We ran r²SCAN+rVV10 with HSE06 band edges on TaB2(10-11) deposited on GeS(100) (remark: this method failed a lab check: a barrier's change between two metals on one substrate) and found that its n-type Schottky barrier height is 0.777 eV and its p-type Schottky barrier height is 0.912 eV. We ran r²SCAN+rVV10 on hexagonal Co(0001)/cubic SrZrO3(100) and found that its shortest film–substrate distance is 1.98 Å and its interface dipole potential step ΔV is 1.82 eV.